With DFT (r2SCAN), we obtain for AuNi9Nb2 in P4/mmm, #123 an elastic constant C11 of 309 GPa, an elastic constant C12 of 174 GPa, an elastic constant C13 of 171 GPa, an elastic constant C33 of 304 GPa, an elastic constant C44 of 114 GPa and an elastic constant C66 of 123 GPa.
Calculations on MoYO4 in C2/c, #15 with r²SCAN+U yield an elastic constant C11 of 271 GPa, an elastic constant C12 of 89.3 GPa, an elastic constant C13 of 135 GPa, an elastic constant C22 of 239 GPa, an elastic constant C23 of 111 GPa and an elastic constant C33 of 304 GPa.
Calculations on FeGa2S4 in I-4 with DFT (r2SCAN) yield an elastic constant C16 of 7.2 GPa.
With r²SCAN+rVV10, we obtain for ScMnBa2Se5 in Cmc2_1, #36 an elastic constant C11 of 83.0 GPa, an elastic constant C12 of 28.7 GPa, an elastic constant C13 of 35.2 GPa, an elastic constant C22 of 51.7 GPa, an elastic constant C23 of 32.4 GPa and an elastic constant C33 of 60.7 GPa.
Calculations on C8H10Cl2MnN4O2 in C2/c, #15 with r²SCAN+rVV10 yield an elastic constant C44 of 4.1 GPa, an elastic constant C55 of 9.7 GPa, an elastic constant C66 of 5.8 GPa, an elastic constant C15 of -1.6 GPa, an elastic constant C25 of -2.6 GPa and an elastic constant C35 of 0.1 GPa.
With DFT (r2SCAN), we obtain for AlZn5Sr6 in Cmmm, #65 an elastic constant C11 of 57.4 GPa, an elastic constant C12 of 8.5 GPa, an elastic constant C13 of 18.8 GPa, an elastic constant C22 of 57.0 GPa, an elastic constant C23 of 18.9 GPa and an elastic constant C33 of 48.4 GPa.
With r²SCAN+rVV10, we obtain for SrB2Se6 in Cmce, #64 an elastic constant C44 of 6.9 GPa, an elastic constant C55 of 6.7 GPa and an elastic constant C66 of 32.1 GPa.
With DFT (r2SCAN), we obtain for TlPr2 in Pmmn, #59 an elastic constant C44 of 18.1 GPa, an elastic constant C55 of 12.6 GPa and an elastic constant C66 of 25.7 GPa.